First-principles data

Compound & Case & Functional & Remark & Result \\
\hline
Si–Si bond cleavage in the silicon cluster model SiH$_3$-SiH$_3$ by NH$_2$O⁻ in aqueous solution & 3 further explicit waters, etchant at 1 mol/L, associative path & LC-ωPBE-D3(BJ)/SMD//B3LYP-D4 & this method missed its lab check & ΔG(separated reactants → reactant complex) at 25 °C 24.1 kJ/mol; ΔG of the first intermediate (adduct) vs. separated reactants at 25 °C 13.7 kJ/mol; G(INT2) − G(separated reactants) at 25 °C (bond broken, new group on the center) 60.6 kJ/mol; G$_{rel}$ of the 3rd TS (H transfer, T = 25 °C, zero at separated reactants) 55.0 kJ/mol; ΔG$_{PC}$ relative to isolated reactants (T = 25 °C) -66.4 kJ/mol \\
aqueous cleavage of the Si-Si bond of SiH(OH)-SiH2 in the ring SiH(OH)(SiH2)5 (a cluster model of amorphous silicon) by HF & 3 further explicit waters, etchant at 1 mol/L, associative path & PBE0-D3(BJ)/SMD//B3LYP-D4 & this method missed its lab check & ΔG(separated reactants → reactant complex) at 25 °C 12.1 kJ/mol; first transition-state Gibbs energy referenced to infinitely separated reactants (silicon–fluorine bond formation and 2 hydrogen transfers, 25 °C) 58.1 kJ/mol; ΔG of the first intermediate (adduct) vs. separated reactants at 25 °C 51.7 kJ/mol; ΔG(TS2, Si–Si cleavage) vs. separated reactants at 25 °C 83.7 kJ/mol; G(INT2) − G(separated reactants) at 25 °C (bond broken, new group on the center) 62.3 kJ/mol; ΔG‡ of TS3 (step with 2 H transfers) with respect to the separated reactants at 25 °C 60.6 kJ/mol \\
NH$_2$O⁻-induced splitting of Si(OSiH$_3$)$_3$-OH (SiO$_2$ model cluster) at its Si–O bond under aqueous conditions & 3 further explicit waters, etchant at 1 mol/L, associative path & PBE0-D3(BJ)/SMD//B3LYP-D4 & this method missed its lab check & ΔG(separated reactants → reactant complex) at 25 °C -29.8 kJ/mol; ΔG‡(TS1) vs. separated reactants (Si–O formation + H transfer, 25 °C) 19.5 kJ/mol; G(adduct intermediate) − G(separated reactants) at 25 °C 0.8 kJ/mol; Gibbs free energy of TS2 (Si–O bond cleavage) relative to the separated reactants at 25 °C 68.9 kJ/mol; ΔG$_{PC}$ relative to isolated reactants (T = 25 °C) 40.4 kJ/mol \\
Si(SiH$_3$)$_3$-Cl + HF$_2$⁻ (Si-Cl cleavage in water, cluster model of halogen-etched Si) & 1 further explicit water, etchant at 1 mol/L, associative path & DLPNO-CCSD(T)/CBS//B3LYP-D4 plus ωB97M-V/SMD solvation & this method missed its lab check; with so few waters the separated reactants lie too high, so the etchant seems too reactive & ΔG(separated reactants → reactant complex) at 25 °C 21.7 kJ/mol; first transition-state free energy referenced to the reactants at infinite separation (silicon–fluorine bond formation, 25 °C) 22.7 kJ/mol; G(adduct intermediate) − G(separated reactants) at 25 °C -7.3 kJ/mol; ΔG$_{PC}$ relative to isolated reactants (T = 25 °C) -17.2 kJ/mol \\
aqueous cleavage of the Si-N bond of Si(NHSiH$_3$)F$_2$-NHSiH$_3$ (a cluster model of silicon nitride) by the HO$_2$⁻ anion with its O-O bond intact & 3 further explicit waters, etchant at 1 mol/L, associative path & PBE0-D3(BJ)/SMD//B3LYP-D4 & this method missed its lab check & ΔG(separated reactants → reactant complex) at 25 °C 14.0 kJ/mol; first transition-state free energy referenced to the reactants at infinite separation (silicon–oxygen bond formation, 25 °C) 28.4 kJ/mol; ΔG of the first intermediate (adduct) vs. separated reactants at 25 °C -23.3 kJ/mol; ΔG of the second intermediate vs. separated reactants (adduct, 25 °C) 5.0 kJ/mol; relative Gibbs energy of TS3 (Si-N scission, 25 °C, separated reactants = 0) 24.2 kJ/mol; ΔG$_{PC}$ relative to isolated reactants (T = 25 °C) -47.8 kJ/mol \\
the aqueous cleavage of the Si-O bond of Si(OSi(OH)3)F2-OSi(OH)3 (a cluster model of SiO2) by acid hydrolysis with H3O⁺ & 3 further explicit waters, etchant at 1 mol/L, associative path & PBE0-D3(BJ)/SMD//B3LYP-D4 & this method missed its lab check; probably too high, as the hydronium must stay beside the bond & ΔG(separated reactants → reactant complex) at 25 °C 16.7 kJ/mol; first transition-state free energy referenced to the reactants at infinite separation (silicon–oxygen bond formation, 25 °C) 55.0 kJ/mol; ΔG of the first intermediate (adduct) vs. separated reactants at 25 °C 52.6 kJ/mol; ΔG‡(TS2, H transfer) measured from the separated reactants at 25 °C 78.1 kJ/mol; ΔG of the second intermediate vs. separated reactants (adduct, 25 °C) 75.4 kJ/mol; G$_{rel}$ of the 3rd TS (H transfer, T = 25 °C, zero at separated reactants) 78.7 kJ/mol \\
the aqueous cleavage of the Si-O bond of Si(OSiH3)(OH)2-OSiH3 (a cluster model of SiO2) by OH⁻ & 6 further explicit waters, etchant at 1 mol/L, associative path & r2SCAN-D4/SMD//B3LYP-D4 & this method missed its lab check & ΔG(separated reactants → reactant complex) at 25 °C -28.2 kJ/mol; ΔG‡(TS1) vs. separated reactants (Si–O formation + H transfer, 25 °C) 38.7 kJ/mol; G(adduct intermediate) − G(separated reactants) at 25 °C 2.7 kJ/mol; Gibbs free energy of TS2 (Si–O bond cleavage) relative to the separated reactants at 25 °C 25.7 kJ/mol; ΔG$_{PC}$ relative to isolated reactants (T = 25 °C) -24.5 kJ/mol \\
the aqueous cleavage of the Si-N bond of Si(NH2)2(OH)-NHSiH3 (a cluster model of silicon nitride) by H3PO4 & 2 further explicit waters, etchant at 1 mol/L, associative path & r2SCAN-D4/SMD//B3LYP-D4 & this method missed its lab check & ΔG(separated reactants → reactant complex) at 25 °C -31.4 kJ/mol; ΔG‡(TS1) vs. separated reactants (Si–O formation + H transfer, 25 °C) -0.7 kJ/mol; ΔG of the first intermediate (adduct) vs. separated reactants at 25 °C -71.0 kJ/mol; Gibbs free energy change ΔG on going from the separated reactants to the second TS (Si–O bond formation) at 25 °C -29.9 kJ/mol; ΔG of the second intermediate vs. separated reactants (adduct, 25 °C) -45.1 kJ/mol; ΔG‡ of TS3 (step with 2 H transfers) with respect to the separated reactants at 25 °C -35.2 kJ/mol \\
H$_3$PO$_4$-induced splitting of Si(OH)$_3$-OSi(OSiH$_3$)$_3$ (SiO$_2$ model cluster) at its Si–O bond under aqueous conditions & 3 further explicit waters, etchant at 1 mol/L, associative path & LC-ωPBE-D3(BJ)/SMD//B3LYP-D4 & this method missed its lab check & ΔG(separated reactants → reactant complex) at 25 °C 16.9 kJ/mol; first transition-state free energy referenced to the reactants at infinite separation (silicon–oxygen bond formation, 25 °C) 51.9 kJ/mol; ΔG of the first intermediate (adduct) vs. separated reactants at 25 °C 49.1 kJ/mol; ΔG‡(TS2, H transfer) measured from the separated reactants at 25 °C 59.2 kJ/mol; ΔG of the second intermediate vs. separated reactants (adduct, 25 °C) 60.4 kJ/mol; relative Gibbs energy of TS3 (Si-O scission, 25 °C, separated reactants = 0) 69.0 kJ/mol \\
aqueous Cd–S oxidation reaction between H$_2$O$_2$ and the Cd(OH)(H$_2$O)$_2$–SH molecular cluster model of CdS & 3 further explicit waters, etchant at 1 mol/L, multistep oxidation & LC-ωPBE-D3(BJ)/SMD//B3LYP-D4 & this method missed its lab check; includes the metal's uptake of water; the metal may hold too few waters & ΔG(separated reactants → reactant complex) at 25 °C -1.0 kJ/mol; Gibbs energy of the first transition state relative to the separated reactants (Cd-O forms and Cd-O breaks, 25 °C) 22.6 kJ/mol; Gibbs free energy of the intermediate (bond intact, new non-water ligand on the metal) relative to the separated reactants at 25 °C 2.3 kJ/mol; G(TS2) − G(separated reactants) at 25 °C (TS2: S–O formation, Cd–S and O–O cleavage, H transfer) 149.3 kJ/mol; ΔG$_{PC}$ relative to isolated reactants (T = 25 °C) -148.1 kJ/mol \\
the aqueous cleavage of the Si-C bond of SiF3-C(SiH3)3 (a cluster model of SiC or SiCO) by F⁻ & 3 further explicit waters, etchant at 1 mol/L, associative path & PBE0-D3(BJ)/SMD//B3LYP-D4 & this method missed its lab check & ΔG(separated reactants → reactant complex) at 25 °C 37.7 kJ/mol; ΔG of the first intermediate (adduct) vs. separated reactants at 25 °C -8.1 kJ/mol; Gibbs free energy change ΔG on going from the separated reactants to the second TS (Si–O bond formation) at 25 °C 9.4 kJ/mol; ΔG of the second intermediate vs. separated reactants (adduct, 25 °C) 5.8 kJ/mol; ΔG(INT3) vs. separated reactants (bond broken, new group on the center, 25 °C) 58.0 kJ/mol; ΔG(TS4) vs. separated reactants (3 H transfers, 25 °C) 58.6 kJ/mol \\
H$_2$SO$_4$-induced splitting of Al(OH)$_2$(H$_2$O)-OAl(OH)$_2$(H$_2$O) (Al$_2$O$_3$ model cluster) at its Al–O bond under aqueous conditions & 3 further explicit waters, etchant at 1 mol/L, its parts already together, a path on which the metal first binds the new group & ωB97M-V/SMD//B3LYP-D4 & this method missed its lab check; includes the metal's uptake of water; the metal may hold too few waters; forms with a further bridge, which can be much lower, were left out & ΔG(separated reactants → reactant complex) at 25 °C -86.8 kJ/mol; ΔG‡(TS1) vs. separated reactants (Al–O formation + H transfer, 25 °C) -60.5 kJ/mol; ΔG$_{PC}$ relative to isolated reactants (T = 25 °C) -90.6 kJ/mol \\